At the LDA level, intermetallic Mg5Co in P4/mmm (remark: without LO-TO splitting) shows a top zone-centre optical mode of 328 cm⁻¹. According to LDA, intermetallic AuCu2In in P4/mmm has a frequency of the lowest Γ-point optical mode (negative values denote imaginary frequencies) of 75.84 cm⁻¹. At the r2SCAN level, NO2ScZn2 in Cmc21 (at the lattice parameters of Zn2GaNO2) (remark: without LO-TO splitting) shows a top zone-centre optical mode of 668 cm⁻¹. At the HSE06 level, cesium zinc silicide (Cs2ZnSi) in Cmcm shows a theoretical band gap Eg of 0.97 eV.